Relaxed structures from a DFT study of these cases:
- a 2-atom Rh cluster on bare monoclinic WO3(001)
- a single Rh adatom on bare monoclinic WO3(001)
- a 3-atom Rh cluster on bare monoclinic WO3(001)
- a 4-atom Rh cluster on bare monoclinic WO3(001)
- a 5-atom Rh cluster on bare monoclinic WO3(001)
- a 6-atom Rh cluster on bare monoclinic WO3(001)

They can include metastable forms and reference structures, such as a clean host or a free molecule. Learned potentials proposed many of the starting structures, and made any amorphous part.

A slab (O96RhW32, net moment 3 μB), relaxed in r2SCAN+rVV10 with the first 64 atoms held:
129
Lattice="10.4162 0 0 -0.0416 10.4161 0 0 0 34.3" pbc="T T F"
O 4.424 1.112 2
O 9.318 1.441 2.007
O 9.612 6.32 2
O 4.089 6.649 2.007
W 4.149 1.048 3.661
W 9.276 1.123 3.662
O 8.126 4.812 3.746
O 2.88 4.854 3.699
W 4.048 6.331 3.662
W 9.336 6.256 3.661
O 2.897 10.02 3.746
O 8.067 10.062 3.699
O 2.665 2.281 3.782
O 5.56 5.126 3.781
O 7.852 7.489 3.782
O 0.332 10.335 3.781
O 7.857 2.3 4.171
O 0.109 2.528 4.24
O 5.28 2.56 4.194
O 0.368 5.108 4.168
O 2.628 7.508 4.171
O 5.297 7.736 4.24
O 0.051 7.768 4.194
O 5.555 10.316 4.168
W 1.564 3.659 4.407
W 6.673 3.763 4.408
W 6.751 8.867 4.407
W 1.444 8.971 4.408
O 9.296 0.739 5.964
O 3.805 1.02 5.976
O 4.067 5.947 5.964
O 8.992 6.228 5.976
O 1.916 3.687 6.095
O 6.723 4.072 6.104
O 7.103 8.895 6.095
O 1.494 9.28 6.104
W 4.214 0.994 7.665
W 9.344 1.102 7.664
O 0.459 2.131 7.727
O 5.624 2.179 7.666
O 8.207 2.538 7.728
O 0.05 4.708 7.725
W 9.402 6.202 7.665
W 4.115 6.31 7.664
O 5.646 7.339 7.727
O 0.395 7.387 7.666
O 2.978 7.746 7.728
O 5.237 9.916 7.725
O 3.039 2.491 8.233
O 5.211 4.751 8.222
O 2.626 5.152 8.223
O 8.226 7.699 8.233
O -0.018 9.959 8.222
O 7.813 10.36 8.223
W 1.601 3.622 8.293
W 6.707 3.694 8.293
O 7.883 5.107 8.284
W 6.788 8.83 8.293
W 1.478 8.902 8.293
O 2.654 10.315 8.284
O 4.554 1.029 9.857
O 9.432 1.367 9.868
O 9.741 6.237 9.857
O 4.203 6.575 9.868
O 6.737 3.226 9.97
O 1.213 3.587 9.993
O 1.508 8.452 9.982
O 6.387 8.8 9.988
W 9.47 0.908 11.547
W 4.255 6.105 11.544
W 9.323 6.175 11.546
W 4.152 0.976 11.551
O 2.738 2.139 11.641
O 8.328 4.649 11.554
O 3.063 4.716 11.558
O 5.765 5.079 11.559
O 7.919 7.344 11.592
O 3.099 9.872 11.579
O 8.257 9.925 11.552
O 0.527 10.296 11.594
O 7.988 2.083 12.129
O 5.301 2.481 12.128
O 0.495 5.128 12.118
O 2.754 7.3 12.132
O 0.076 7.692 12.141
W 1.593 8.704 12.144
O 5.682 10.332 12.122
O 0.145 2.442 12.183
W 6.823 3.495 12.16
W 1.538 3.622 12.199
O 5.33 7.636 12.185
W 6.727 8.821 12.179
O 9.499 0.53 13.731
O 3.826 0.896 13.749
O 4.302 5.659 13.675
O 8.936 6.062 13.684
O 6.872 3.91 13.845
O 1.668 9.163 13.846
O 1.925 3.619 13.91
O 7.164 8.794 13.861
O 0.263 7.502 15.245
W 4.279 6.086 15.35
W 4.202 0.937 15.433
W 9.452 0.864 15.424
W 9.351 6.203 15.36
O 3.011 7.464 15.38
O 5.529 2.212 15.579
O 8.195 2.227 15.59
O 5.596 7.371 15.614
O 0.35 2.221 15.716
O 5.456 10.036 15.675
O 0.297 4.954 15.788
W 1.628 8.711 15.945
O 2.991 2.251 16.129
O 5.478 4.827 16.074
O 8.172 4.88 16.076
O 2.928 4.995 16.14
O 8.218 7.455 16.133
O 0.278 10.046 16.096
O 8.114 10.127 16.106
W 1.615 3.523 16.186
W 6.87 3.523 16.158
W 6.791 8.755 16.202
O 2.93 10.059 16.159
O 1.532 7.925 17.513
Rh 1.416 5.836 17.649
O 6.868 3.186 17.813
O 1.361 3.614 17.904
O 6.494 8.739 17.862

A slab (O96RhW32, net moment 1.8 μB), relaxed in r2SCAN+rVV10 with the first 64 atoms held:
129
Lattice="10.4162 0 0 -0.0416 10.4161 0 0 0 34.3" pbc="T T F"
O 4.424 1.112 2
O 9.318 1.441 2.007
O 9.612 6.32 2
O 4.089 6.649 2.007
W 4.149 1.048 3.661
W 9.276 1.123 3.662
O 8.126 4.812 3.746
O 2.88 4.854 3.699
W 4.048 6.331 3.662
W 9.336 6.256 3.661
O 2.897 10.02 3.746
O 8.067 10.062 3.699
O 2.665 2.281 3.782
O 5.56 5.126 3.781
O 7.852 7.489 3.782
O 0.332 10.335 3.781
O 7.857 2.3 4.171
O 0.109 2.528 4.24
O 5.28 2.56 4.194
O 0.368 5.108 4.168
O 2.628 7.508 4.171
O 5.297 7.736 4.24
O 0.051 7.768 4.194
O 5.555 10.316 4.168
W 1.564 3.659 4.407
W 6.673 3.763 4.408
W 6.751 8.867 4.407
W 1.444 8.971 4.408
O 9.296 0.739 5.964
O 3.805 1.02 5.976
O 4.067 5.947 5.964
O 8.992 6.228 5.976
O 1.916 3.687 6.095
O 6.723 4.072 6.104
O 7.103 8.895 6.095
O 1.494 9.28 6.104
W 4.214 0.994 7.665
W 9.344 1.102 7.664
O 0.459 2.131 7.727
O 5.624 2.179 7.666
O 8.207 2.538 7.728
O 0.05 4.708 7.725
W 9.402 6.202 7.665
W 4.115 6.31 7.664
O 5.646 7.339 7.727
O 0.395 7.387 7.666
O 2.978 7.746 7.728
O 5.237 9.916 7.725
O 3.039 2.491 8.233
O 5.211 4.751 8.222
O 2.626 5.152 8.223
O 8.226 7.699 8.233
O -0.018 9.959 8.222
O 7.813 10.36 8.223
W 1.601 3.622 8.293
W 6.707 3.694 8.293
O 7.883 5.107 8.284
W 6.788 8.83 8.293
W 1.478 8.902 8.293
O 2.654 10.315 8.284
O 4.554 1.029 9.857
O 9.432 1.367 9.868
O 9.741 6.237 9.857
O 4.203 6.575 9.868
O 6.743 3.234 9.973
O 1.224 3.588 9.997
O 1.514 8.46 9.985
O 6.397 8.801 9.992
W 4.192 1.001 11.555
W 9.469 0.966 11.555
O 3.038 4.738 11.603
O 8.301 4.676 11.591
O 5.715 5.046 11.583
W 4.255 6.163 11.553
W 9.363 6.2 11.551
O 7.921 7.347 11.613
O 3.071 9.896 11.616
O 8.233 9.948 11.596
O 0.478 10.261 11.616
O 2.737 2.138 11.667
O 7.981 2.092 12.135
O 5.317 2.463 12.12
O 0.452 5.087 12.136
O 2.748 7.309 12.138
O 0.091 7.673 12.138
W 1.608 8.75 12.145
O 5.638 10.293 12.136
O 0.158 2.423 12.18
W 6.838 3.542 12.167
W 1.583 3.628 12.204
O 5.342 7.62 12.178
W 6.774 8.83 12.185
O 4.292 5.671 13.706
O 8.916 6.08 13.711
O 9.487 0.539 13.763
O 3.828 0.918 13.784
O 1.923 3.611 13.935
O 6.855 3.908 13.871
O 7.155 8.791 13.888
O 1.657 9.169 13.872
O 0.28 7.49 15.251
W 9.439 0.878 15.446
W 4.268 6.097 15.372
W 9.358 6.217 15.37
O 3.035 7.502 15.391
W 4.211 0.944 15.458
O 5.553 2.185 15.627
O 8.213 2.265 15.592
O 0.365 2.2 15.749
O 5.616 7.343 15.659
O 5.429 10.003 15.669
O 0.286 4.933 15.753
W 1.629 8.739 15.936
O 3.009 2.281 16.138
O 5.455 4.807 16.093
O 8.161 4.914 16.112
O 8.239 7.491 16.142
O 0.25 10.035 16.108
O 8.081 10.164 16.131
W 1.616 3.529 16.17
W 6.873 3.551 16.166
O 2.911 5.024 16.16
W 6.794 8.758 16.2
O 2.908 10.092 16.197
O 1.521 7.928 17.494
Rh 1.386 5.847 17.646
O 6.883 3.202 17.82
O 1.351 3.634 17.889
O 6.492 8.748 17.861

A slab (O96RhW32, net moment 1.9 μB), relaxed in PBEsol with the first 64 atoms held:
129
Lattice="10.4162 0 0 -0.0416 10.4161 0 0 0 34.3" pbc="T T F"
O 4.424 1.112 2
O 9.318 1.441 2.007
O 9.612 6.32 2
O 4.089 6.649 2.007
W 4.149 1.048 3.661
W 9.276 1.123 3.662
O 8.126 4.812 3.746
O 2.88 4.854 3.699
W 4.048 6.331 3.662
W 9.336 6.256 3.661
O 2.897 10.02 3.746
O 8.067 10.062 3.699
O 2.665 2.281 3.782
O 5.56 5.126 3.781
O 7.852 7.489 3.782
O 0.332 10.335 3.781
O 7.857 2.3 4.171
O 0.109 2.528 4.24
O 5.28 2.56 4.194
O 0.368 5.108 4.168
O 2.628 7.508 4.171
O 5.297 7.736 4.24
O 0.051 7.768 4.194
O 5.555 10.316 4.168
W 1.564 3.659 4.407
W 6.673 3.763 4.408
W 6.751 8.867 4.407
W 1.444 8.971 4.408
O 9.296 0.739 5.964
O 3.805 1.02 5.976
O 4.067 5.947 5.964
O 8.992 6.228 5.976
O 1.916 3.687 6.095
O 6.723 4.072 6.104
O 7.103 8.895 6.095
O 1.494 9.28 6.104
W 4.214 0.994 7.665
W 9.344 1.102 7.664
O 0.459 2.131 7.727
O 5.624 2.179 7.666
O 8.207 2.538 7.728
O 0.05 4.708 7.725
W 9.402 6.202 7.665
W 4.115 6.31 7.664
O 5.646 7.339 7.727
O 0.395 7.387 7.666
O 2.978 7.746 7.728
O 5.237 9.916 7.725
O 3.039 2.491 8.233
O 5.211 4.751 8.222
O 2.626 5.152 8.223
O 8.226 7.699 8.233
O -0.018 9.959 8.222
O 7.813 10.36 8.223
W 1.601 3.622 8.293
W 6.707 3.694 8.293
O 7.883 5.107 8.284
W 6.788 8.83 8.293
W 1.478 8.902 8.293
O 2.654 10.315 8.284
O 4.554 1.029 9.857
O 9.432 1.367 9.868
O 9.741 6.237 9.857
O 4.203 6.575 9.868
O 6.739 3.261 9.985
O 1.26 3.584 10.011
O 1.509 8.491 10.001
O 6.43 8.8 10.004
W 4.24 0.992 11.571
W 9.441 1.015 11.573
O 8.283 4.705 11.615
O 5.693 5.054 11.627
W 4.23 6.21 11.571
W 9.406 6.189 11.567
O 3.053 9.93 11.646
O 8.232 9.975 11.65
O 2.767 2.158 11.738
O 3.034 4.762 11.656
O 7.952 7.367 11.667
O 0.455 10.267 11.668
O 7.989 2.13 12.117
O 5.334 2.458 12.12
O 0.45 5.072 12.118
O 2.76 7.348 12.123
O 0.112 7.662 12.144
W 1.589 8.799 12.147
O 5.639 10.284 12.116
O 0.174 2.429 12.173
W 1.62 3.611 12.229
W 6.818 3.593 12.181
O 5.358 7.628 12.167
W 6.811 8.812 12.205
O 4.308 5.735 13.725
O 8.947 6.066 13.729
O 9.49 0.628 13.808
O 3.887 0.914 13.826
O 6.846 3.89 13.904
O 7.121 8.801 13.928
O 1.651 9.168 13.902
O 1.886 3.629 13.986
O 0.253 7.524 15.257
W 4.276 6.146 15.4
W 9.348 6.229 15.4
O 3.037 7.531 15.394
W 4.213 0.942 15.516
W 9.439 0.915 15.504
O 5.543 2.201 15.726
O 8.195 2.277 15.684
O 5.611 7.378 15.746
O 0.301 4.986 15.838
O 5.441 10.026 15.762
O 0.349 2.242 15.854
W 1.609 8.75 15.925
O 5.453 4.834 16.11
O 8.159 4.923 16.121
O 0.256 10.063 16.147
O 3.002 2.3 16.17
W 1.632 3.553 16.206
W 6.852 3.571 16.222
O 2.92 5.068 16.208
O 8.23 7.5 16.175
O 2.902 10.106 16.226
O 8.099 10.171 16.169
W 6.81 8.779 16.269
O 1.51 7.846 17.462
Rh 1.422 5.839 17.6
O 6.869 3.28 17.895
O 1.399 3.717 17.947
O 6.542 8.771 17.943

A slab (O96RhW32, net moment 2 μB), relaxed in rev-vdW-DF2 with the first 64 atoms held:
129
Lattice="10.4162 0 0 -0.0416 10.4161 0 0 0 34.3" pbc="T T F"
O 4.424 1.112 2
O 9.318 1.441 2.007
O 9.612 6.32 2
O 4.089 6.649 2.007
W 4.149 1.048 3.661
W 9.276 1.123 3.662
O 8.126 4.812 3.746
O 2.88 4.854 3.699
W 4.048 6.331 3.662
W 9.336 6.256 3.661
O 2.897 10.02 3.746
O 8.067 10.062 3.699
O 2.665 2.281 3.782
O 5.56 5.126 3.781
O 7.852 7.489 3.782
O 0.332 10.335 3.781
O 7.857 2.3 4.171
O 0.109 2.528 4.24
O 5.28 2.56 4.194
O 0.368 5.108 4.168
O 2.628 7.508 4.171
O 5.297 7.736 4.24
O 0.051 7.768 4.194
O 5.555 10.316 4.168
W 1.564 3.659 4.407
W 6.673 3.763 4.408
W 6.751 8.867 4.407
W 1.444 8.971 4.408
O 9.296 0.739 5.964
O 3.805 1.02 5.976
O 4.067 5.947 5.964
O 8.992 6.228 5.976
O 1.916 3.687 6.095
O 6.723 4.072 6.104
O 7.103 8.895 6.095
O 1.494 9.28 6.104
W 4.214 0.994 7.665
W 9.344 1.102 7.664
O 0.459 2.131 7.727
O 5.624 2.179 7.666
O 8.207 2.538 7.728
O 0.05 4.708 7.725
W 9.402 6.202 7.665
W 4.115 6.31 7.664
O 5.646 7.339 7.727
O 0.395 7.387 7.666
O 2.978 7.746 7.728
O 5.237 9.916 7.725
O 3.039 2.491 8.233
O 5.211 4.751 8.222
O 2.626 5.152 8.223
O 8.226 7.699 8.233
O -0.018 9.959 8.222
O 7.813 10.36 8.223
W 1.601 3.622 8.293
W 6.707 3.694 8.293
O 7.883 5.107 8.284
W 6.788 8.83 8.293
W 1.478 8.902 8.293
O 2.654 10.315 8.284
O 4.554 1.029 9.857
O 9.432 1.367 9.868
O 9.741 6.237 9.857
O 4.203 6.575 9.868
O 6.739 3.235 9.987
O 1.228 3.583 10.012
O 1.509 8.463 10.002
O 6.4 8.797 10.006
W 4.216 0.988 11.573
W 9.456 0.976 11.572
O 8.336 4.64 11.616
O 3.073 4.704 11.626
O 5.747 5.079 11.612
W 4.246 6.172 11.57
W 9.386 6.184 11.57
O 7.9 7.307 11.648
O 3.108 9.863 11.643
O 8.269 9.914 11.61
O 2.714 2.099 11.709
O 0.508 10.292 11.65
O 5.288 2.489 12.14
O 7.951 2.059 12.152
O 0.13 2.448 12.21
W 1.6 3.608 12.24
W 6.831 3.555 12.194
O 0.49 5.11 12.152
O 2.724 7.282 12.156
O 5.314 7.647 12.21
O 0.067 7.696 12.163
W 1.602 8.764 12.167
W 6.792 8.811 12.213
O 5.675 10.316 12.15
O 4.308 5.666 13.743
O 9.493 0.539 13.805
O 3.848 0.901 13.835
O 8.923 6.046 13.752
O 6.858 3.899 13.913
O 7.168 8.785 13.928
O 1.675 9.168 13.916
O 1.924 3.603 13.985
O 0.353 7.421 15.241
W 4.301 6.088 15.422
W 9.373 6.201 15.421
O 3.12 7.539 15.45
W 4.228 0.914 15.522
W 9.454 0.871 15.502
O 5.63 2.104 15.698
O 8.285 2.317 15.652
O 5.715 7.262 15.724
O 5.395 9.915 15.735
O 0.438 2.132 15.833
O 0.255 4.874 15.86
W 1.638 8.712 15.969
O 3.088 2.315 16.208
W 6.885 3.531 16.25
O 5.411 4.727 16.166
O 8.111 4.963 16.182
O 2.883 5.065 16.217
O 8.332 7.545 16.203
O 0.207 9.959 16.159
O 8.038 10.215 16.198
W 1.647 3.512 16.255
W 6.821 8.742 16.281
O 2.874 10.12 16.273
O 1.513 7.847 17.522
Rh 1.387 5.801 17.701
O 6.914 3.183 17.918
O 1.387 3.61 17.995
O 6.518 8.715 17.955

A slab (O96Rh2W32, net moment 3.9 μB), relaxed in r2SCAN+rVV10 with the first 64 atoms held:
130
Lattice="10.4162 0 0 -0.0416 10.4161 0 0 0 34.3" pbc="T T F"
O 4.424 1.112 2
O 9.318 1.441 2.007
O 9.612 6.32 2
O 4.089 6.649 2.007
W 4.149 1.048 3.661
W 9.276 1.123 3.662
O 8.126 4.812 3.746
O 2.88 4.854 3.699
W 4.048 6.331 3.662
W 9.336 6.256 3.661
O 2.897 10.02 3.746
O 8.067 10.062 3.699
O 2.665 2.281 3.782
O 5.56 5.126 3.781
O 7.852 7.489 3.782
O 0.332 10.335 3.781
O 7.857 2.3 4.171
O 0.109 2.528 4.24
O 5.28 2.56 4.194
O 0.368 5.108 4.168
O 2.628 7.508 4.171
O 5.297 7.736 4.24
O 0.051 7.768 4.194
O 5.555 10.316 4.168
W 1.564 3.659 4.407
W 6.673 3.763 4.408
W 6.751 8.867 4.407
W 1.444 8.971 4.408
O 9.296 0.739 5.964
O 3.805 1.02 5.976
O 4.067 5.947 5.964
O 8.992 6.228 5.976
O 1.916 3.687 6.095
O 6.723 4.072 6.104
O 7.103 8.895 6.095
O 1.494 9.28 6.104
W 4.214 0.994 7.665
W 9.344 1.102 7.664
O 0.459 2.131 7.727
O 5.624 2.179 7.666
O 8.207 2.538 7.728
O 0.05 4.708 7.725
W 9.402 6.202 7.665
W 4.115 6.31 7.664
O 5.646 7.339 7.727
O 0.395 7.387 7.666
O 2.978 7.746 7.728
O 5.237 9.916 7.725
O 3.039 2.491 8.233
O 5.211 4.751 8.222
O 2.626 5.152 8.223
O 8.226 7.699 8.233
O -0.018 9.959 8.222
O 7.813 10.36 8.223
W 1.601 3.622 8.293
W 6.707 3.694 8.293
O 7.883 5.107 8.284
W 6.788 8.83 8.293
W 1.478 8.902 8.293
O 2.654 10.315 8.284
O 4.554 1.029 9.857
O 9.432 1.367 9.868
O 9.741 6.237 9.857
O 4.203 6.575 9.868
O 6.74 3.249 9.985
O 1.179 3.6 9.983
O 1.502 8.437 9.971
O 6.391 8.796 9.996
W 9.475 0.889 11.539
O 2.715 2.152 11.525
O 3.06 4.714 11.528
W 4.23 6.105 11.542
W 9.337 6.185 11.547
O 3.086 9.857 11.549
O 8.239 9.919 11.525
W 4.108 0.978 11.551
O 8.332 4.658 11.583
O 5.749 5.083 11.603
O 7.92 7.333 11.6
O 0.527 10.284 11.573
O 7.971 2.085 12.119
O 5.307 2.486 12.136
W 6.823 3.495 12.136
O 0.497 5.126 12.117
O 2.753 7.295 12.118
O 0.067 7.691 12.128
O 0.135 2.423 12.182
W 1.525 3.61 12.161
O 5.328 7.645 12.18
W 1.591 8.703 12.165
W 6.716 8.822 12.159
O 5.668 10.316 12.152
O 3.632 0.937 13.636
O 9.482 0.46 13.661
O 4.207 5.738 13.703
O 1.979 3.58 13.842
O 6.927 3.963 13.844
O 9.04 6.101 13.763
O 7.218 8.746 13.855
O 1.646 9.111 13.857
O 5.711 2.13 15.095
W 4.379 0.914 15.24
O 5.386 9.836 15.205
W 9.481 0.859 15.342
O 8.379 2.36 15.445
W 4.183 6.043 15.401
W 9.43 6.122 15.444
O 0.519 2.03 15.575
O 0.402 7.324 15.593
O 3.068 7.519 15.603
O 0.195 4.708 15.688
O 5.651 7.228 15.702
W 6.887 3.538 15.91
O 3.183 2.338 16.045
O 5.389 4.679 16.004
W 6.803 8.682 15.976
O 7.963 10.29 16.022
W 1.641 3.462 16.145
O 2.816 4.992 16.083
O 8.27 7.531 16.121
W 1.65 8.746 16.149
O 0.147 9.938 16.069
O 2.896 10.167 16.124
O 8.08 4.946 16.2
O 6.689 2.721 17.462
O 6.362 9.088 17.63
Rh 3.9 1.007 17.689
Rh 6.431 0.746 17.783
O 1.377 3.385 17.817
O 1.658 8.417 17.809

A slab (O96Rh2W32, net moment 3.9 μB), relaxed in r2SCAN+rVV10 with the first 64 atoms held:
130
Lattice="10.4162 0 0 -0.0416 10.4161 0 0 0 34.3" pbc="T T F"
O 4.424 1.112 2
O 9.318 1.441 2.007
O 9.612 6.32 2
O 4.089 6.649 2.007
W 4.149 1.048 3.661
W 9.276 1.123 3.662
O 8.126 4.812 3.746
O 2.88 4.854 3.699
W 4.048 6.331 3.662
W 9.336 6.256 3.661
O 2.897 10.02 3.746
O 8.067 10.062 3.699
O 2.665 2.281 3.782
O 5.56 5.126 3.781
O 7.852 7.489 3.782
O 0.332 10.335 3.781
O 7.857 2.3 4.171
O 0.109 2.528 4.24
O 5.28 2.56 4.194
O 0.368 5.108 4.168
O 2.628 7.508 4.171
O 5.297 7.736 4.24
O 0.051 7.768 4.194
O 5.555 10.316 4.168
W 1.564 3.659 4.407
W 6.673 3.763 4.408
W 6.751 8.867 4.407
W 1.444 8.971 4.408
O 9.296 0.739 5.964
O 3.805 1.02 5.976
O 4.067 5.947 5.964
O 8.992 6.228 5.976
O 1.916 3.687 6.095
O 6.723 4.072 6.104
O 7.103 8.895 6.095
O 1.494 9.28 6.104
W 4.214 0.994 7.665
W 9.344 1.102 7.664
O 0.459 2.131 7.727
O 5.624 2.179 7.666
O 8.207 2.538 7.728
O 0.05 4.708 7.725
W 9.402 6.202 7.665
W 4.115 6.31 7.664
O 5.646 7.339 7.727
O 0.395 7.387 7.666
O 2.978 7.746 7.728
O 5.237 9.916 7.725
O 3.039 2.491 8.233
O 5.211 4.751 8.222
O 2.626 5.152 8.223
O 8.226 7.699 8.233
O -0.018 9.959 8.222
O 7.813 10.36 8.223
W 1.601 3.622 8.293
W 6.707 3.694 8.293
O 7.883 5.107 8.284
W 6.788 8.83 8.293
W 1.478 8.902 8.293
O 2.654 10.315 8.284
O 4.554 1.029 9.857
O 9.432 1.367 9.868
O 9.741 6.237 9.857
O 4.203 6.575 9.868
O 6.728 3.222 9.969
O 1.207 3.59 9.994
O 1.51 8.454 9.985
O 6.38 8.806 9.987
W 9.47 0.897 11.543
W 4.147 0.978 11.547
O 8.319 4.639 11.527
O 3.059 4.713 11.541
W 4.257 6.096 11.54
W 9.302 6.17 11.55
O 8.252 9.921 11.543
O 2.733 2.129 11.61
O 5.763 5.074 11.56
O 7.915 7.354 11.564
O 3.107 9.868 11.577
O 0.527 10.29 11.588
O 7.983 2.079 12.121
O 5.296 2.482 12.132
O 0.483 5.117 12.143
O 2.752 7.295 12.124
O 0.083 7.691 12.146
W 1.597 8.697 12.131
O 5.681 10.334 12.132
O 0.142 2.435 12.177
W 6.824 3.486 12.157
W 1.53 3.617 12.174
O 5.327 7.636 12.174
W 6.717 8.822 12.176
O 9.47 0.528 13.706
O 4.296 5.679 13.669
O 8.842 6.072 13.651
O 3.819 0.918 13.77
O 6.883 3.902 13.845
O 1.709 9.186 13.836
O 1.983 3.562 13.87
O 7.15 8.783 13.863
O 0.119 7.717 15.117
W 4.24 6.099 15.344
W 9.463 6.269 15.287
W 9.422 0.892 15.393
O 0.476 5.072 15.406
O 2.857 7.362 15.383
W 4.181 0.985 15.454
O 8.041 2.119 15.584
O 0.209 2.36 15.6
O 5.374 2.381 15.614
O 5.427 7.53 15.611
O 5.551 10.205 15.694
W 1.618 8.782 15.894
W 1.586 3.564 16.082
W 6.859 3.566 16.138
O 8.334 4.748 16.069
O 3.058 4.845 16.095
O 5.625 5.007 16.058
O 8.07 7.348 16.125
O 8.215 10.021 16.09
O 0.375 10.21 16.053
O 2.822 2.157 16.163
W 6.758 8.78 16.18
O 3.028 9.974 16.18
O 1.318 7.945 17.424
Rh 1.027 5.93 17.56
O 6.845 3.256 17.805
O 1.127 3.788 17.758
Rh 8.878 6.053 17.761
O 6.488 8.76 17.85

A slab (O96Rh2W32, net moment 3.9 μB), relaxed in r2SCAN+rVV10 with the first 64 atoms held:
130
Lattice="10.4162 0 0 -0.0416 10.4161 0 0 0 34.3" pbc="T T F"
O 4.424 1.112 2
O 9.318 1.441 2.007
O 9.612 6.32 2
O 4.089 6.649 2.007
W 4.149 1.048 3.661
W 9.276 1.123 3.662
O 8.126 4.812 3.746
O 2.88 4.854 3.699
W 4.048 6.331 3.662
W 9.336 6.256 3.661
O 2.897 10.02 3.746
O 8.067 10.062 3.699
O 2.665 2.281 3.782
O 5.56 5.126 3.781
O 7.852 7.489 3.782
O 0.332 10.335 3.781
O 7.857 2.3 4.171
O 0.109 2.528 4.24
O 5.28 2.56 4.194
O 0.368 5.108 4.168
O 2.628 7.508 4.171
O 5.297 7.736 4.24
O 0.051 7.768 4.194
O 5.555 10.316 4.168
W 1.564 3.659 4.407
W 6.673 3.763 4.408
W 6.751 8.867 4.407
W 1.444 8.971 4.408
O 9.296 0.739 5.964
O 3.805 1.02 5.976
O 4.067 5.947 5.964
O 8.992 6.228 5.976
O 1.916 3.687 6.095
O 6.723 4.072 6.104
O 7.103 8.895 6.095
O 1.494 9.28 6.104
W 4.214 0.994 7.665
W 9.344 1.102 7.664
O 0.459 2.131 7.727
O 5.624 2.179 7.666
O 8.207 2.538 7.728
O 0.05 4.708 7.725
W 9.402 6.202 7.665
W 4.115 6.31 7.664
O 5.646 7.339 7.727
O 0.395 7.387 7.666
O 2.978 7.746 7.728
O 5.237 9.916 7.725
O 3.039 2.491 8.233
O 5.211 4.751 8.222
O 2.626 5.152 8.223
O 8.226 7.699 8.233
O -0.018 9.959 8.222
O 7.813 10.36 8.223
W 1.601 3.622 8.293
W 6.707 3.694 8.293
O 7.883 5.107 8.284
W 6.788 8.83 8.293
W 1.478 8.902 8.293
O 2.654 10.315 8.284
O 4.554 1.029 9.857
O 9.432 1.367 9.868
O 9.741 6.237 9.857
O 4.203 6.575 9.868
O 6.729 3.222 9.97
O 1.205 3.59 9.996
O 1.507 8.455 9.985
O 6.373 8.806 9.985
W 9.466 0.893 11.543
W 4.148 0.977 11.548
O 8.327 4.634 11.533
O 3.065 4.705 11.54
W 4.256 6.095 11.54
O 7.91 7.35 11.55
O 8.256 9.912 11.53
O 2.726 2.12 11.607
O 5.767 5.078 11.556
W 9.299 6.175 11.551
O 3.11 9.864 11.584
O 0.528 10.291 11.596
O 7.979 2.075 12.124
O 5.291 2.487 12.131
O 0.491 5.116 12.145
O 2.748 7.29 12.123
O 0.078 7.692 12.148
W 1.598 8.696 12.137
O 5.684 10.337 12.132
O 0.138 2.435 12.179
W 6.824 3.488 12.154
W 1.529 3.614 12.163
O 5.321 7.641 12.176
W 6.716 8.822 12.168
O 8.835 6.086 13.646
O 9.457 0.512 13.7
O 4.294 5.685 13.659
O 3.821 0.914 13.765
O 6.878 3.906 13.841
O 1.72 9.165 13.845
O 1.988 3.541 13.867
O 7.163 8.789 13.85
O 0.144 7.693 15.15
O 0.486 5.049 15.349
W 4.24 6.098 15.337
W 9.492 6.232 15.278
W 9.408 0.886 15.386
W 4.197 0.97 15.448
O 2.85 7.341 15.44
O 8.036 2.12 15.567
O 0.21 2.34 15.589
O 5.369 2.388 15.611
O 5.429 7.535 15.568
O 5.566 10.203 15.678
W 1.612 8.79 15.922
W 1.608 3.535 16.019
O 3.071 4.806 16.033
O 0.376 10.213 16.049
W 6.854 3.57 16.133
O 8.341 4.741 16.06
O 5.628 5.02 16.073
O 8.066 7.34 16.106
O 8.218 10.017 16.102
O 2.823 2.124 16.179
W 6.772 8.757 16.17
O 3.043 9.964 16.175
O 1.323 8.002 17.478
O 1.128 3.924 17.663
Rh 1.022 6.019 17.733
Rh 8.896 6.084 17.736
O 6.853 3.248 17.798
O 6.47 8.729 17.835
